According to SCAN, Y$_2$ScInN$_4$ (110) in P4mm, no. 99 (slab thickness = 7.1 Å) has an electron affinity of 2.31 eV.
At the HSE06 level, the (11-20) surface of ScAlN2 in P3m1 (10.0 Å film) shows an electron affinity of 1.77 eV.
At the HSE06@PBE level, the (010) surface of Cd3SSeTe in Cm (4.3 Å film) shows an electron affinity of 3.37 eV.
According to PBEsol, neutral As on the P site (site 3 of 5) in a sheet of Ge$_5$SiAsP$_5$ (36-atom supercell) (remark: doubtful) has an electron affinity of 4.04 eV.
According to PBEsol, the (11-20) surface of Hg3SeTe2 in P3m1 (9.1 Å film) has an electron affinity of 4.44 eV.
According to PBEsol, an atomically thin sheet of Sc$_4$Se$_2$TeS$_3$ (remark: doubtful) has an electron affinity of 5.26 eV.
At the PBE+D3(BJ) level, ordered Ge$_{0.5}$Si$_{0.5}$O$_2$ (001) in P2$_1$/c, no. 14 (slab thickness = 9.4 Å) shows an electron affinity of 4.68 eV.
At the PBE+D3(BJ) level, cristobalite-type GeO$_2$ (001) in P4$_1$2$_1$2, no. 92 (slab thickness = 11.0 Å) shows an electron affinity of 5.99 eV.
At the PBE0@PBE level, zinc-blende ZnO (110) (slab thickness = 11.3 Å) shows an electron affinity of 4.38 eV. As measured, ZnO (P63mc) has an electron affinity of 4.5 eV.
At the PBE+rVV10L level, a 2D sheet of AlCl3 in #12 (4 layers) shows an electron affinity of 2.51 eV.
At the r2SCAN level, the (100) surface of alpha-cristobalite SiO2 in P41212 (12.7 Å film) shows an electron affinity of 4.32 eV. Measurements on SiO2 (amorphous) find an electron affinity of 0.9 eV (300 K, approximate).
According to rev-vdW-DF2, a thin (010)-oriented layer of PbGeO$_4$ (thickness ≈ 10 Å, indexed as {110} in the underlying tetragonal cell) has an electron affinity of 7.26 eV.